DFT results

formula & space group & theory & worst-axis ρ0λ [×10⁻¹⁶ Ω m²] \\
\hline
Pt6Ga8Ge & R-3 & r²SCAN & 42.0 \\